{"formula": "magnesium oxide (MgO)", "sg": "Fm-3m", "case": "F_O–Va_Mg, charge 0, spin 1/2, about C4v symmetry, nucleus: Mg with 6 O at 2.01 to 2.23 Å, 2.23 Å from the atom with the most spin", "xc": "r2SCAN on HSE06 geometries", "remark": "HSE06, which gave the structure, may spread the hole too far; the isotropic part lacks core polarization", "²⁵Mg isotropic hyperfine coupling constant [MHz]": 4.37, "b(²⁵Mg) = (A∥ − a)/2 [MHz]": -0.62}
{"formula": "Ga-Zn-O in the amorphous phase (Ga:Zn at. ratio 5:1)", "case": "H atom (neighbours Zn at 1.67 Å (which has 3 O), Ga at 1.78 Å (4 O); nearest O at 2.37 and 2.56 Å) at an O vacancy holding one H (charge -1; as H on metal; the missing O was bonded to 2 Ga and 1 Zn; nearest metals Ga at 1.4 Å, Ga at 1.8 Å, Zn at 2.8 Å, Ga at 3.2 Å and Ga at 3.3 Å)", "xc": "HSE06 on r2SCAN geometries", "remark": "such values missed their lab check, which had only other elements; a learned potential made the glass; metals trap two of the electrons; the sign means little, as η is near 1", "²H C_Q [MHz]": 0.043, "EFG asymmetry parameter η": 0.98}
{"formula": "second transition state in the aqueous cleavage of the Si-O bond of Si(OH)3-OH by acid hydrolysis with H3O⁺", "case": "1 further explicit water, etchant at 1 mol/L, associative path; at this point: Si-O breaks and H transfer", "xc": "B3LYP-D4/C-PCM", "Si-O bond distance (bond to the leaving group) [Å]": 2.333, "unsigned wavenumber of the imaginary mode [cm-1]": 148}
{"formula": "melt-quenched amorphous InGaZnO4 (quench rate 3 K/ps)", "case": "In atom (neighbours O at 2.05, 2.12, 2.18, 2.19 and 2.22 Å; nearest metal Zn at 3.06 Å; 4.6 Å from the defect) at an O vacancy with one H 2.5 Å away (charge 0; as H on metal; the missing O was bonded to 3 In; the metals nearest to the vacant site are In at 2.1 Å, In at 2.1 Å, In at 2.2 Å, Zn at 2.9 Å and Ga at 3.5 Å)", "xc": "r2SCAN", "remark": "not checked against measurements; a learned potential made the glass; it may ionize in a larger cell; this method's Ga and In couplings were 30 to 70% too small in two measured radicals; the isotropic part lacks core polarization; this form is never the stable one in HSE06", "Fermi contact term for ¹¹⁵In [MHz]": 183, "weakest principal hyperfine coupling to the indium-115 nucleus [MHz]": 179, "¹¹⁵In hyperfine interaction along the principal axis of second-strongest coupling [MHz]": 179, "A_max(¹¹⁵In) (hyperfine principal value of largest magnitude) [MHz]": 191}
{"formula": "chlorinated (-111)-oriented slab of monoclinic HfO2 with 9.2 × 10¹⁴ chlorine atoms per cm²", "case": "reaction Hf* + 4 Cl* + dmpe(g) → Hf vacancy + HfCl4(dmpe)(g) (dmpe = 1,2-bis(dimethylphosphino)ethane) at a top Hf atom (originally bonded to 4 O and 3 Cl), lateral cell area of 1.31 nm²", "xc": "HSE06-D3(BJ)//r2SCAN+rVV10", "remark": "not checked against measurements; includes the strain of a crowded layer; may include a rearrangement of the surface", "overall reaction energy per atom removed [eV]": -0.22}
{"formula": "aqueous cleavage of the Si-Si bond of SiF-Si at a corner of a ten-atom cage cut from silicon and capped with H, as on a (111) face (a cluster model of silicon) by water (helped by H3PO4)", "case": "3 added explicit waters, c(etchant) = 1 mol/L, along the associative path", "xc": "LC-ωPBE-D3(BJ)/SMD//B3LYP-D4", "remark": "this method missed its lab check; the change with temperature is unreliable", "common logarithm of the transition-state theory (TST) rate per bond per second in 1 molar etchant at 80 °C": -6.5, "common logarithm of the transition-state theory (TST) rate per bond per second in 1 molar etchant at 160 °C": -4.9}
{"formula": "In-Zn-O in the amorphous phase (In:Zn at. ratio 1:2)", "case": "O atom (bonded to 3 In; 3.82 Å from the defect) at an O vacancy with one H 4.2 Å away (charge -1; as H on metal; the missing O was bonded to 2 In and 2 Zn; the metals nearest to the vacant site are In at 1.6 Å, Zn at 2.0 Å, Zn at 2.5 Å, In at 3.1 Å and Zn at 3.3 Å)", "xc": "LAK on r2SCAN geometries", "remark": "such values missed their lab check; a learned potential made the glass; it may ionize in a larger cell; metals trap two of the electrons, and in HSE06 such forms are almost never as stable as charge +1; the sign means little, as η is near 1", "C_Q (e²qQ/h) of ¹⁷O [MHz]": 3.20}
{"formula": "zircon (O4SiZr)", "case": "Al_Si–H_i, charge -1, spin 1/2, about C1 symmetry, nucleus: O with 1 Si at 1.61 Å and 2 Zr at 2.21 to 2.22 Å, 2.22 Å from the atom with the most spin", "xc": "DD-PBE0 on HSE06 geometries", "remark": "this charge is never the stable one; the sign means little, as η is near 1", "eQV_zz/h at the ¹⁷O nucleus [MHz]": -2.67}
{"formula": "amorphous In-Ga-Zn-O (In:Ga:Zn = 2:1:3)", "case": "nearest metal to an H on metal at an O vacancy holding one H (charge +1)", "xc": "r2SCAN ΔSCF", "remark": "not checked against measurements; a learned potential made the glass; without the cell's charged background, about 0.2 eV higher per unit of positive charge; some sites include a lasting rearrangement of the glass", "minimum Zn 2p core-level shift (CLS) across 10 Zn sites, referenced to the mean Zn binding energy in the defect-free film [eV]": -0.21, "XPS binding-energy shift of Zn 2p from the zinc average in the defect-free film (highest value among 10 sites where the probed atom is Zn) [eV]": 0.59}
{"formula": "NH/TiN(111) (1 ML, bulk-continuation N sites)", "case": "C atom (in C7H13N2Ti; bonded to H, 2 C and Ti; one of 5 alike) of the adsorbed product of the step N-Ti(C5H5)(NMe2)2* + NH3 → N-Ti(C5H5)(NH2)(NMe2)* + HNMe2 (earlier: TiCp(NMe2)3 binds at N-H and loses NMe2 as HNMe2), surface concentration Γ = 1.08 nm⁻²", "xc": "r2SCAN ΔSCF on r2SCAN+rVV10 geometries", "remark": "not checked against measurements; an idealized termination; the product may have lower forms; the hole is probably overscreened in this small cell; a charge-transfer final state, so the main line may lie higher", "core-level C 1s binding-energy shift (relative to C bonded to H, 2 C and Ti in gaseous TiCp(NMe2)3, after adding the adsorbate-free surface's work function) [eV]": -1.79, "final-state (screening) part of the C 1s shift (relative to C bonded to H, 2 C and Ti in gaseous TiCp(NMe2)3, after adding the adsorbate-free surface's work function) [eV]": -1.51}
{"formula": "ordered Hf0.5Zr0.5O2", "sg": "Pc", "case": "F_O–H_i, at an O site coordinated by 1 Hf and 2 Zr (mean distance 2.11 Å), magnetic moment 1 μB in charge state +1 and 0 μB in charge state 0, metastable configuration in charge state 0", "xc": "HSE06", "remark": "one charge is never the lowest (negative U)", "(1+/0) donor level above the valence band [eV]": 5.17, "(1+/0) donor level below the conduction band [eV]": 0.45}
{"formula": "elementary step PH2* → PH* + H* at the Co/Si-terminated (110) surface of CoSi2", "xc": "rev-vdW-DF2", "length of the breaking P-H bond in the transition state [Å]": 1.98, "rigid-slab imaginary frequency at the first-order saddle point, given as a positive number [cm-1]": 376, "net Bader charge on the adsorbate in the activated complex [e]": -0.54, "ΔE_ZPE‡ for the forward reaction [eV]": -0.10}
{"formula": "amorphous In-Ga-Zn-O (In:Ga:Zn = 1:3:2)", "case": "O atom (bonded to 1 In, 1 Ga and 2 Zn; 2.93 Å from the defect) at an O vacancy with one H 2.1 Å away (charge -1; as H on metal; the missing O was bonded to 1 In, 1 Ga and 1 Zn; the metals nearest to the vacant site are Zn at 1.5 Å, Ga at 1.6 Å, In at 2.4 Å, Ga at 3.1 Å and Zn at 3.3 Å)", "xc": "HSE06 on r2SCAN geometries", "remark": "such values missed their lab check; a learned potential made the glass; the structure isn't a minimum in HSE06; metals trap two of the electrons, and in HSE06 such forms are almost never as stable as charge +1", "C_Q (e²qQ/h) of ¹⁷O [MHz]": -2.33}
{"formula": "gas-phase dissociative ionization e⁻ + Hf(NH2)(NMe2)3 → Hf(NH2)(NMe2)2 + NMe2⁺ (rearranged) + 2 e⁻", "xc": "r2SCAN-D4//ωB97X-D3(BJ)", "remark": "not checked against measurements", "thermochemical onset at 0 K [eV]": 9.79}
{"formula": "gas-phase silylation reaction MoBr4 + SiHCl3 → Mo(SiCl3)Br3 + HBr", "xc": "ωB97X-D3(BJ)", "ΔSr(T = 298 K, P = 1 bar) [J/(mol K)]": -16.1, "ΔZPE of reaction [kJ/mol]": -6.8}
{"formula": "zinc-blende BN", "case": "N_i center, spin-polarized, total moment 2 μB at charge state +1 and 1 μB at charge state 0", "xc": "DD-r2SCAN", "mass-weighted atomic displacement between the relaxed +1 and 0 charge states [amu^½ Å]": 0.67, "largest atomic displacement between the +1 and 0 charge states [Å]": 0.07}